DFT results

Formula & Space group & Theory & Calculated band gap [eV] \\
\hline
TiAl3N4 & I4/mmm & r2SCAN & 0.0 \\